DFT results

We ran r²SCAN-L on selenium incorporated on the phosphorus sublattice (SeP) in orthorhombic CrCoP in Pnma (substitution level 1/8) (remark: doubtful: it includes the strain energy of another functional's geometry) and found that its energy of substitution is 1.79 eV. We ran GGA-PBEsol on Ni substituting for Si (site 2 of 3) in WGeSi in Fmm2 (1 in 12) (remark: doubtful: it relaxed to a cell whose proportions differ from the given one's by over 8%) and found that its energy of substitution is 1.07 eV. We ran rVV10 on niobium incorporated on the hafnium sublattice (NbHf) (site 1 of 2) in monoclinic Hf3SnS8 in P2/m (substitution level 1/6) and found that its energy of substitution is 1.85 eV. When boron incorporated on the carbon sublattice (BC) in cubic Hf2Ru6C in Fm-3m (substitution level 1/4) is calculated with GGA-PBEsol, the energy of substitution is -0.24 eV. When germanium incorporated on the phosphorus sublattice (GeP) in rock-salt indium monophosphide (substitution level 1/16) is calculated with GGA-PBEsol, the energy of substitution is 0.55 eV. When Cu substituting for Zn in YIrZn in P31m (1 in 9) is calculated with HSE (remark: doubtful: it includes the strain energy of another functional's geometry), the energy of substitution is 0.64 eV. When Be substituting for Zn in ilmenite-type ZnSnO3 in R-3 (1 in 8) is calculated with HSE, the energy of substitution is -1.24 eV. When fluorine incorporated on the boron sublattice (FB) in orthorhombic MoAlB4 in Immm (substitution level 1/16) is calculated with HSE, the energy of substitution is 0.81 eV. We ran BLYP+D3 on rubidium-site potassium in Rb2LiAlH6 in Fm-3m (substitution level 1/8) (remark: doubtful: it includes the strain energy of another functional's geometry) and found that its energy of substitution is -0.13 eV. When copper incorporated on the iridium sublattice (CuIr) in tetragonal Ta4Ir in I4/m (substitution level 1/5) is calculated with PET-OMat-S (machine-learned potential), the energy of substitution is 2.04 eV. We ran r²SCAN+rVV10 on iodine incorporated on the sulfur sublattice (IS) (site 2 of 2) in trigonal ZrPt2S2Te4 in P3m1 (substitution level 1/8) and found that its energy of substitution is 0.36 eV. When gold incorporated on the platinum sublattice (AuPt) (next to 5 Pt, 8 Sc and 1 Zn) in tetragonal Sc5Pt4Zn in P4/mmm (substitution level 1/16) is calculated with r²SCAN, the energy of substitution is 0.97 eV. When zinc incorporated on the iron sublattice (ZnFe) in tetragonal Fe2PtNi in I4/mmm (substitution level 1/16) is calculated with PET-OMat-S (machine-learned potential), the energy of substitution is -0.25 eV. We ran OFR2 on Zr substituting for Ti (site 4 of 4) in HfTi4NbN6 in Pm (1 in 8) (remark: doubtful: it includes the strain energy of another functional's geometry) and found that its energy of substitution is 0.26 eV. We ran GGA-PBEsol on sodium incorporated on the aluminum sublattice (NaAl) in tetragonal Pt2CuAl in P4/mmm (substitution level 1/8) and found that its energy of substitution is 2.64 eV. When oxygen incorporated on the nitrogen sublattice (ON) (site 2 of 2) in orthorhombic CdSiN2 in Pna2_1 (substitution level 1/16) is calculated with HSE (remark: doubtful: it includes the strain energy of another functional's geometry), the energy of substitution is -1.04 eV. We ran vdW-DF2 on Nb substituting for V in VRuPtNi in Pmmm (1 in 8) (remark: doubtful: it includes the strain energy of another functional's geometry) and found that its energy of substitution is -0.41 eV. We ran GGA-PBEsol on cadmium incorporated on the indium sublattice (CdIn) (next to 4 As) in tetragonal In5NAs4 in I-4 (substitution level 1/20) (remark: doubtful: it includes the strain energy of another functional's geometry) and found that its energy of substitution is 0.97 eV. We ran GGA-PBEsol on S substituting for As (site 2 of 6) in In6GaPAs6 in Cm (1 in 18) (remark: doubtful) and found that its energy of substitution is -0.35 eV. We ran HSE on zinc incorporated on the silicon sublattice (ZnSi) in orthorhombic RuPdGeSi in Pmn2_1 (substitution level 1/8) (remark: doubtful: it includes the strain energy of another functional's geometry) and found that its energy of substitution is 1.75 eV. When Br substituting for O in 2H-YCuO2 in P63/mmc (1 in 16) is calculated with SevenNet-0 (machine-learned potential), the energy of substitution is 2.81 eV. When arsenic incorporated on the carbon sublattice (AsC) (4-fold site) in orthorhombic GeSi3C3Sn in Amm2 (substitution level 1/12) is calculated with r²SCAN-L (remark: doubtful: it includes the strain energy of another functional's geometry), the energy of substitution is 1.45 eV. We ran GGA-PBEsol on Pt substituting for Ni in MnPdNiAu in I-4m2 (1 in 8) and found that its energy of substitution is -0.28 eV. When selenium incorporated on the tellurium sublattice (SeTe) (6-fold site) in orthorhombic dipotassium tritelluride in Pnma (substitution level 1/24) is calculated with LDA (remark: doubtful: it includes the strain energy of another functional's geometry), the energy of substitution is -0.01 eV. We ran PET-MAD-S 1.6 (machine-learned potential) on gold incorporated on the silver sublattice (AuAg) in monoclinic Mo7Ag in C2/m (substitution level 1/4) and found that its energy of substitution is -0.81 eV. We ran GGA-PBEsol on yttrium incorporated on the strontium sublattice (YSr) in tetragonal SrCuBi in P4/nmm (substitution level 1/8) and found that its energy of substitution is 0.29 eV. When lead incorporated on the bismuth sublattice (PbBi) in rhombohedral RbLi2BiCl6 in R-3 (substitution level 1/4) is calculated with HSE, the energy of substitution is 1.01 eV. We ran mBEEF on germanium incorporated on the boron sublattice (GeB) (site 2 of 2) in orthorhombic Al2B3N5 in Imm2 (substitution level 1/15) (remark: doubtful: it includes the strain energy of another functional's geometry) and found that its energy of substitution is 4.70 eV. We ran SevenNet-0 (machine-learned potential) on palladium incorporated on the copper sublattice (PdCu) in cubic IrRhCuSi in F-43m (substitution level 1/8) and found that its energy of substitution is 0.56 eV. When Y substituting for Sr in Sr2CaAl9 in R-3m (1 in 8) is calculated with TM (remark: doubtful: it includes the strain energy of another functional's geometry), the energy of substitution is -0.68 eV. When Se substituting for S (site 1 of 2) in KS in P-62m (1 in 18) is calculated with r²SCAN, the energy of substitution is 0.05 eV. When Li substituting for Pb (site 1 of 2) in MgPb4Se5 in C2/m (1 in 12) is calculated with r²SCAN (remark: doubtful), the energy of substitution is -0.49 eV.